Calculated properties

[LDA] NbSSe (#6) (remark: doubtful): DOS near EF (about ±0.4 eV) = 0.654 states/eV per atom
[SevenNet-0 (machine-learned potential)] AgBiO2 (R-3m): average volume per atom = 19 Å³ per atom
[LDA] TiMoTe2Se2, sheet: E_vac − E_CBM = 5.3 eV
[LDA] ordered Ba₀.₅Sr₀.₅SO₃ (#6), Bi dopant on a S site (Bi_S) (site 2 of 2), doped with 12.5% bismuth: theoretical largest eigenvalue gap in the neighborhood of the Fermi level = 3.867 eV, theoretical occupied-unoccupied gap = 0.020 eV
[GGA-PBEsol] beta-Si3N4 (P63/m), C substituting for N (site 2 of 2), 1 in 24: net magnetic moment of the simulation cell (spin only) = 1 μ_B, largest local spin magnetic moment μ_spin = 0.714 μ_B
[r²SCAN] rhombohedral As, neutral He in an interstitial position (Heᵢ), cell size N_atoms = 32: DOS near EF (about ±0.4 eV) = 0.113 states/eV per atom
[LDA] CuAl₆ (#12), neutral Al vacancy (V_Al) (next to 11 Al and 1 Cu), Cu-rich limit, 28-atom supercell (remark: doubtful: it includes the strain energy of another functional's geometry): defect formation enthalpy ΔHf = 0.8 eV
[GGA-PBE] K₂PbPBr (#65) (remark: doubtful: the k-mesh, or the interpolation on it, may be too coarse): maximum zone-centre phonon frequency ω_max of the modelled cell = 268.7 cm-1